Simulation summary

At the DFT-r2SCAN level, the neutral Ni vacancy (next to 12 Ni) in VNi7 [Fm-3m, cubic] (periodic cell with 32 atoms) (remark: doubtful) shows a density of states within about 0.4 eV of the Fermi energy of 0.946 states/eV per atom, a spin polarization near the Fermi level of -66.04 %, a total spin moment ms of the cell of 9.338 μB and a highest spin magnetic moment among all atomic sites of 1.042 μB. At the HISS level, PtAgCu3 [I4mm, tetragonal] shows a density of states within about 0.4 eV of the Fermi energy of 0.277 states/eV per atom. According to DFT-r2SCAN, Ag on the Pt site in La2PtCu3 [Fmmm, orthorhombic] (sublattice concentration 1/6) has a density of states within about 0.4 eV of the Fermi energy of 0.613 states/eV per atom. At the DFT-PBEsol level, Co on the Ir site in Ba6IrPt2 [R-3, rhombohedral] (sublattice concentration 1/4) shows a density of states within about 0.4 eV of the Fermi energy of 0.722 states/eV per atom. At the r2SCAN+D3(BJ) level, In substituting for Pt in PtSSe [P-3m1] (1 in 8) shows a density of states within about 0.4 eV of the Fermi energy of 0.208 states/eV per atom. According to DFT-PBEsol, Mn3Fe4 [R3, rhombohedral] has a density of states within about 0.4 eV of the Fermi energy of 1.363 states/eV per atom, a spin polarization near the Fermi level of 40.34 % and a highest spin magnetic moment among all atomic sites of 2.091 μB. At the optB86b-vdW level, a neutral Ag-on-Cu antisite in Pd3AgCu2 [P4/mmm] (24-atom cell) shows a density of states within about 0.4 eV of the Fermi energy of 1.023 states/eV per atom. According to DFT-PBEsol, LaPt2Zn2 [P4/mmm] has a density of states within about 0.4 eV of the Fermi energy of 0.476 states/eV per atom. At the DFT-HSE06 level, Fe on the Cu site (6-fold site) in η-carbide-type Ti3Cu3O (sublattice concentration 1/12) shows a density of states within about 0.4 eV of the Fermi energy of 0.407 states/eV per atom, a spin polarization near the Fermi level of -0.46 %, a total spin moment ms of the cell of 3.819 μB and a highest spin magnetic moment among all atomic sites of 3.371 μB. At the BEEF-vdW level, a neutral Ni vacancy (site 1 of 2) in CoPtNi6 [P-6m2] (24-atom cell) shows a density of states within about 0.4 eV of the Fermi energy of 1.455 states/eV per atom, a spin polarization near the Fermi level of -68.55 %, a total spin moment ms of the cell of 17.27 μB and a highest spin magnetic moment among all atomic sites of 1.897 μB. At the DFT-PBEsol level, CrCo5 [Pm] (remark: doubtful: it relaxed to a cell whose proportions differ from the given one's by over 8%) shows a density of states within about 0.4 eV of the Fermi energy of 1.220 states/eV per atom, a spin polarization near the Fermi level of -8.35 % and a highest spin magnetic moment among all atomic sites of 1.390 μB. At the DFT-PBEsol level, B on the C site (site 2 of 4) in Nb2W5C7 [P-6m2, hexagonal] (4.76% B substitution) shows a density of states within about 0.4 eV of the Fermi energy of 0.398 states/eV per atom. According to DFT-HSE06, a neutral Zr antisite on the Mo site in Zr2WMoC4 [P2/m, monoclinic] (periodic cell with 32 atoms) has a density of states within about 0.4 eV of the Fermi energy of 0.246 states/eV per atom. According to DFT-PBEsol, Zr on the Nb site in L12 NbRu3 (25% Zr substitution) has a density of states within about 0.4 eV of the Fermi energy of 1.113 states/eV per atom. According to r2SCAN+D3(BJ)+SOC, Hf on the Y site (15-fold site) in Y5As3 [P63/mcm, hexagonal] (sublattice concentration 1/20) has a density of states within about 0.4 eV of the Fermi energy of 0.639 states/eV per atom. According to DFT-r2SCAN, As substituting for Ge in CaAu2Ge2 [I4/mmm] (1 in 10) has a density of states within about 0.4 eV of the Fermi energy of 0.282 states/eV per atom. According to DFT-HSE06, a neutral Ca antisite on the In site (6-fold site) in CaPd6In6 [C2/m, monoclinic] (periodic cell with 26 atoms) has a density of states within about 0.4 eV of the Fermi energy of 0.383 states/eV per atom. At the DFT-r2SCAN level, the neutral Na vacancy in NaSrRu2O6 [Pmc21, orthorhombic] (periodic cell with 40 atoms) (remark: doubtful) shows a density of states within about 0.4 eV of the Fermi energy of 0.295 states/eV per atom, a spin polarization near the Fermi level of 17.42 % and a total spin moment ms of the cell of 20.36 μB. According to r2SCAN+D3(BJ), CaLaBi6 [P4/mmm, tetragonal] (remark: doubtful) has a density of states within about 0.4 eV of the Fermi energy of 0.568 states/eV per atom. At the DFT-PBEsol level, Y5Ga2Ge2 [Cm] shows a density of states within about 0.4 eV of the Fermi energy of 0.700 states/eV per atom and a formation energy referenced to the C2/m phases of Y5Ga4 and Y5Ge4 of -20.99 meV/atom. According to vdW-DF2, NbW6Mo [Cmmm, orthorhombic] has a density of states within about 0.4 eV of the Fermi energy of 0.447 states/eV per atom. At the DFT-r2SCAN level, Ni3Si [I4/mmm, tetragonal] shows a density of states within about 0.4 eV of the Fermi energy of 0.918 states/eV per atom. According to optB88-vdW, Ta on the vanadium site in VW2GeSi5 [I4mm, tetragonal] (sublattice concentration 1/4) has a density of states within about 0.4 eV of the Fermi energy of 0.246 states/eV per atom. According to DFT-PBEsol, a neutral Ge vacancy (next to 2 Ge, 3 Si and 5 W) in W4MoGe5Si5 [Cm] (30-atom cell) has a density of states within about 0.4 eV of the Fermi energy of 0.339 states/eV per atom. At the DFT-PBEsol level, 4H-Ag shows a density of states within about 0.4 eV of the Fermi energy of 0.282 states/eV per atom. According to rVV10, ScMo2Al4 [I4/mmm, tetragonal] has a density of states within about 0.4 eV of the Fermi energy of 0.499 states/eV per atom. At the r2SCAN+D3(BJ)-ATM+SOC level, Pt substituting for Al in PdAl2 [Fm-3m] (1 in 32) (remark: doubtful) shows a density of states within about 0.4 eV of the Fermi energy of 0.357 states/eV per atom. According to OFR2, a neutral W-on-Nb antisite in Nb3W [R-3m] (32-atom cell) has a density of states within about 0.4 eV of the Fermi energy of 1.113 states/eV per atom. According to MVS, Mn substituting for V in VCo3 [Pm-3m] (1 in 8) (remark: doubtful) has a density of states within about 0.4 eV of the Fermi energy of 0.864 states/eV per atom, a spin polarization near the Fermi level of -84.61 %, a total spin moment ms of the cell of 21.95 μB and a highest spin magnetic moment among all atomic sites of 3.583 μB. According to DFT-r2SCAN, Bi on the Te site (next to 2 V and 1 Zr) in a sheet of Zr2VS4Te2 (sublattice concentration 1/6) has a density of states within about 0.4 eV of the Fermi energy of 0.247 states/eV per atom, a spin polarization near the Fermi level of 64.11 %, a total spin moment ms of the cell of 4.667 μB and a highest spin magnetic moment among all atomic sites of 1.734 μB. At the r2SCAN+rVV10 level, Pd on the Ni site in CaNiN [P42/mmc, tetragonal] (12.5% Pd substitution) shows a density of states within about 0.4 eV of the Fermi energy of 0.464 states/eV per atom. According to DFT-PBEsol, Hf4S3Se4Te [P3m1, trigonal] has a density of states within about 0.4 eV of the Fermi energy of 0.206 states/eV per atom.